Formula  Space group  Case  Method  Remark  Result
protonolysis reaction SiCl(CH₃)₃(g) + CH₃CH₂OH(g) → SiCl(CH₃)₂(OCH₂CH₃)(g) + CH₄(g)  -  -  ωB97M-V//ωB97X-D3(BJ)  this method missed its lab check on activation energies  activation enthalpy at 298 K (from separated reactants, singlet path) 152.8 kJ/mol
aluminum nitride  -  Ti_Al-Hᵢ associate, charge +1, spin 1/2, about Cs symmetry, nucleus: Al with 4 N at 1.88 to 1.90 Å, 3.21 Å from the atom with the most spin  PBEsol on HSE06 geometries  this charge is never the stable one; the isotropic part lacks core polarization  isotropic ²⁷Al hyperfine coupling a 19.5 MHz; axial ²⁷Al hyperfine coupling b (A∥ = a + 2b) 1.48 MHz
silicon  -  As_Si-Clᵢ associate, total magnetization (μB): 1 for q = +1, 0 for q = 0, metastable minimum for q = +1  HISS  it has rearranged away from the named sites; one charge is never the lowest (negative U); such values missed their lab check  vertical emission energy if radiative (electron capture at charge +1) 0.69 eV; vertical photoionization energy (electron release from charge 0) 1.36 eV; vertical emission energy if radiative (hole capture at charge 0) 0.06 eV; vertical photoionization energy (hole release from charge +1) 0.73 eV
a-InZnO (In:Zn = 5:1)  -  O atom (neighbours Zn at 2.03 Å (which has 4 O), In at 2.15 Å (5 O), In at 2.28 Å (5 O), In at 2.32 Å (5 O); 2.6 Å from the defect) at an O vacancy (charge +2; the missing O was bonded to 4 In and 1 Zn; nearest metals Zn at 2.2 Å, In at 2.5 Å, In at 2.6 Å, In at 2.7 Å and In at 2.8 Å), broadened by 1 eV, energy scale aligned to the experimental peak of ZnO  LAK with a full core hole on r2SCAN geometries  not checked against measurements; a learned potential made the glass  peak cross-section of the O K-edge absorption (1st of 3 peaks) 1.04 Mb; peak cross-section of the O K-edge absorption (2nd of 3 peaks) 0.74 Mb; peak cross-section of the O K-edge absorption (3rd of 3 peaks) 0.42 Mb
bare cubic TaN(100)  -  recoil ejection of N from the surface, N recoil of 11.22 eV, one trajectory, polar 50° from the outward normal, azimuth random among open directions, N outermost with 5 bonds to surface Ta atoms, 0.77 nm² cell, 0 K  r2SCAN molecular dynamics  -  kinetic energy of the N along the normal (at 6.67 fs) 4.59 eV; kinetic energy of the N along the normal (at 13.05 fs) 4.78 eV; kinetic energy of the N along the normal (at 19.12 fs) 3.52 eV; kinetic energy of the N along the normal (at 28.3 fs) 1.72 eV; kinetic energy of the N along the normal (at 39.39 fs) 0.93 eV; kinetic energy of the N along the normal (at 55.92 fs) 0.59 eV
sandwich of m-phase HfO₂(010) between molybdenum (110) slabs (oxygen content raised by 5.6 atoms per nm²)  -  Hf atom (bonded to 1 H at 1.98 Å and 6 O at 2.06 to 2.29 Å; bonded to the added H; 2.7 Å into the monoclinic HfO2(010) from the electrode's outer plane) at interstitial H (1.6 Å into the monoclinic HfO2(010) from the electrode's outer plane) in a stack  r²SCAN  one small model of the interface  Bader charge of Hf (ground state) 2.58 e; gain of electrons on the atom with a core hole (in the bands within about 1 eV of the Fermi level) 0.33
a Zn vacancy with added H near the interface of amorphous HfO2 on amorphous InGaZn4O7  -  2.2 Å into the amorphous InGaZn4O7 from interface 1  HSE06  one site in one model; the defect moves or rebonds away from this site; includes a wider rearrangement of the stack; a lower state of another sort isn't counted; the passivant doesn't stay bonded at the defect; not checked against measurements  binding energy (positive if bound) relative to a free H atom (charge +1 before and after) 4.19 eV
a-InGaO (In:Ga = 2:1)  -  In atom (neighbours O at 2.14, 2.14, 2.15, 2.17, 2.21 and 2.44 Å; nearest metal Ga at 3.18 Å; 2.62 Å from the defect) at interstitial H (charge +1; as a hydroxyl; nearest metals In at 2.5 Å, In at 2.6 Å, In at 2.8 Å, Ga at 2.8 Å and In at 3.1 Å)  HSE06 on r2SCAN geometries  such values missed their lab check, which had only other elements; a learned potential made the glass  quadrupole coupling C_Q of ¹¹⁵In 139 MHz; field-gradient asymmetry η 0.36
ordered Hf₀.₅Zr₀.₅O₂  Pc, #7  C_O-La_Zr associate, alloy with ordered site occupancies, energetically preferred defect structure taken separately for each charge  DD-r2SCAN  not checked against measurements  lowest principal value of the elastic dipole (positive if it expands the crystal) (charge -1, Fermi level at the valence band top) 14.7 eV; middle principal value of the elastic dipole (positive if it expands the crystal) (charge -1, Fermi level at the valence band top) 20.5 eV; highest principal value of the elastic dipole (positive if it expands the crystal) (charge -1, Fermi level at the valence band top) 33.5 eV
ZnO(10-10) (wurtzite, P6_3mc, bare surface)  -  ligand transfer O* + POCl3 → O-POCl2* + Cl*, which hands Cl to a top Zn atom (originally bonded to 3 O), A = 1.34 nm² per surface cell  r2SCAN+rVV10  -  Bader charge of the reacting Zn atom at the transition state 1.26 e; Bader charge of the reacting O atom at the transition state -1.23 e; Bader charge of the reacting P atom at the transition state 3.09 e; Bader charge of the reacting Cl atom at the transition state -0.56 e
hydroxylated monoclinic ZrO₂(-111) surface bearing 4.5 bridging OH per nm²  -  reaction O-H* + HfCp(NMe2)3 → O-Hf(C5H5)(NMe2)2* + HNMe2 (first ligand exchange), lateral cell size 1.33 nm²  r2SCAN+rVV10  -  theoretical gap of the thin slab with its surface states (after the step, with any gaseous product gone) 2.56 eV
substitutional N on the Si site with added H near the Si₄O₅N₂/Si(001) interface  -  located in Si, interface 1 at a distance of 2.1 Å  HSE06  one site in one model; the passivant doesn't stay bonded at the defect; this method missed its lab check  isotropic Si-29 hyperfine coupling of the atom with the most spin (charge state +1) -244.4 MHz
reaction Al(CH3)3* → Al(CH3)2* + CH3* on Al-terminated γ-TiAl(110) precovered with 8.8 Cl per nm²  -  lateral cell area: 1.37 nm²  RPBE//rev-vdW-DF2  the surface itself rearranges; the layer rearranges into a lower form than its reference; the layer has a lower arrangement that the search missed; counts from the reactant's rearranged layer; the search may have missed a lower arrangement of the layer; may include a further rebuilding of the surface; the layer is metastable  reverse activation barrier from the separately adsorbed products 1.05 eV
gaseous NbF5(SMe2)  -  name: (dimethyl sulfide)pentafluoroniobium  ωB97M-V//ωB97X-D3(BJ)  not checked against measurements  vertical ionization energy 10.43 eV; adiabatic ionization energy (the cation is in loosely held pieces) 9.12 eV; vertical electron affinity 0.83 eV; adiabatic electron affinity 1.62 eV; anion vertical detachment energy 2.24 eV
SnS-type Janus monolayer PbGeS₂ having Ge–S atoms on the top face and Pb–S atoms on the bottom face  -  after relaxation of an initially polar structure  r²SCAN  not checked against measurements  theoretical band gap 1.59 eV
zirconium disilicide  Cmcm, #63  point defect Au_Zr, Δμi ≤ 0 and vacancy E_f ≥ 0 as the only bounds on the rich limits, no limits from other compounds  optB86b-vdW on r2SCAN geometries  not checked against measurements  solution energy (Zr-rich, Au from bulk Au) 3.96 eV; solution energy (Si-rich, Au from bulk Au) 1.95 eV
a 2-atom Sn cluster on monolayer 1T-HfS2  -  lowest form found, unreacted with the surface  r2SCAN+rVV10  this method missed its lab check  binding energy per atom against isolated adatoms (positive if bound) 0.09 eV; energy to detach one atom as an isolated adatom 0.18 eV; binding energy per atom against free atoms (positive if bound) 2.08 eV
amorphous SiO₂ surface with 4.1 OH groups per nm²  -  band of the Si-O stretch of OH bonded to Si (mixed with the bend of OH bonded to Si; motion of the slab's own bonds; the highest in wavenumber of 3 such; one mode per cell) at the reacting site after the step (O)2Hf(NEtMe)2* + H2O → (O)2Hf(NEtMe)(OH)* + HNEtMe (earlier: Hf(NEtMe)4 binds at O-H and loses NEtMe as HNEtMe, then the grafted group loses NEtMe as HNEtMe to another O-H), A_cell = 1.5 nm²  GGA-PBEsol  not checked against measurements; one small patch, and a learned potential made the glass; the product may have lower forms  infrared intensity (per cell, field normal to the surface) 0.5 km/mol
wurtzite Al₀.₈₆B₀.₁₄N(0001) thin-film capacitor with its top and bottom Ta(111) electrodes shorted together  -  8 cation planes, ordered alloy with the minority cation along zigzag chains, strained bcc Ta electrodes (film lattice), single ferroelectric domain  PBEsol with a finer k-mesh on r2SCAN+rVV10 geometries  the same calculation in HSE06 missed its lab check; an electrode reconstructed; an interface reacted  electron barrier (interface that the polarization points away from) 1.92 eV; electron barrier (interface that the polarization points toward) 1.58 eV; hole barrier (interface that the polarization points away from) 2.48 eV; hole barrier (interface that the polarization points toward) 2.82 eV
RhAl  Pm-3m  La migration by the vacancy mechanism, on Al's site, paired with a vacancy of Al, rich limits set by the pure elements or spontaneous vacancies, ignoring other compounds  PBEsol on r2SCAN geometries  the same calculation in r2SCAN missed its lab check; an upper bound; diffusion in real samples may be far faster  activation energy of diffusion with equilibrium vacancies (Rh-rich) 1.70 eV; activation energy of diffusion with equilibrium vacancies (Al-rich) 3.63 eV
theta-alumina  -  Mg_Al-V_Al associate, charge -1, spin 3/2, on the Al site with 4 O at a mean 1.77 Å and the Al site with 6 O at a mean 1.93 Å, about Cs symmetry, nucleus: O with 3 Al at 1.92 to 1.94 Å, 1 Mg at 2.13 Å and 1 O at 2.17 Å, 3.4 Å from the atom with the most spin  HSE06  the ground state is unsure  net p spin on the atom (in its PAW sphere) 0.379 electrons
structurally rearranged model of a-Si₃N₄ with F and NH species  -  one impact of a neutral 25 eV He atom, normal incidence at 0 K, aimed 0.1 Å off the highest Si, the path missing an F 0.6 Å above the top by 0.69 Å and an Si 0.8 Å below the top by 0.10 Å, when the force on the projectile is largest  RPBE on r2SCAN geometries  not checked against measurements; one trajectory, not a mean; a learned potential made the glass  potential energy (relative to the slab at rest and the projectile far away) 11.72 eV
CuAl  C2/m  interstitial N, cell with β = 125°  RPBE  not checked against measurements; a lower pair with a displaced host atom isn't counted  formation energy relative to that of N's most stable site (extreme Cu-rich limit, where a native defect costs no energy) 0.12 eV; formation energy relative to that of N's most stable site (extreme Al-rich limit, where a native defect costs no energy) 0.52 eV; formation energy relative to that of N's most stable site (chemical potentials midway between their two extremes) 0.32 eV
a-GaZnO (Ga:Zn = 1:5)  -  O atom (neighbours Ga at 1.85 Å (which has 4 O), Zn at 1.91 Å (4 O), Zn at 1.98 Å (4 O), Zn at 2.40 Å (4 O)), pristine structure from quench run 5, 1 eV line broadening, absolute energy scale set by the measured peak of ZnO  LAK with a full core hole on r2SCAN geometries  such values missed their lab check; a learned potential made the glass  onset of the O K-edge absorption (where the cross-section reaches 0.25 Mb) 532.29 eV; centroid of the O K-edge absorption (over 528 to 548 eV) 538.79 eV; peak energy of the O K-edge absorption (1st of 4 peaks) 534.1 eV; peak energy of the O K-edge absorption (2nd of 4 peaks) 538.0 eV; peak energy of the O K-edge absorption (3rd of 4 peaks) 541.9 eV; peak energy of the O K-edge absorption (4th of 4 peaks) 546.3 eV